{"compound": "ordered inverse spinel zinc orthostannate", "space_group": "P4122, No. 91", "system": "Zr_{Sn}", "method": "DD-RSH-CAM", "remark": "this charge state isn't settled", "distance from the Zr atom to its nearest neighbour, O (charge +2) [Å]": 2.00, "displacement of the Zr atom from the lattice site (charge +2) [Å]": 0.27, "distance from the Zr atom to its nearest neighbour, O (charge 0) [Å]": 2.01, "displacement of the Zr atom from the lattice site (charge 0) [Å]": 0.08}